Simulation summary

At the DFT (LDA) level, a substitutional Ag impurity at the Ca site in Ir3Ca2O8 (space group No. 166) (1 out of 4) shows a N(E) within ~0.4 eV of EF of 0.629 states/eV per atom.